First-principles data

crystal, system, functional, remark, axial part b of the tungsten-183 hyperfine interaction (A∥ = a_iso + 2b) [MHz]
rutile SnO2, "tungsten at the tin position, charge +1, spin 1/2, about D2h symmetry, nucleus: W with 6 O at 1.95 to 1.99 Å, part of the defect and with the most spin", PBEsol on HSE06 geometries, "transition-metal guests' couplings missed their lab check; sensitive to the k-mesh; the orbital term is left out, and may be large; the isotropic part lacks core polarization", -31.2